Computed values

| Compound | Space group | Theory | Magnetic moment per atom [μB per atom] |
|---|---|---|---|
| Ra(PF6)2 | P-3m1, no. 164 | r2SCAN+rVV10 | 0.00 |